DFT results

## CdSi2 (space group No. 166)
DFT-PBEsol results
V/N: 20 Å³/atom

## CuCo7 (space group No. 123)
DFT-PBEsol results
V/N: 11 Å³/atom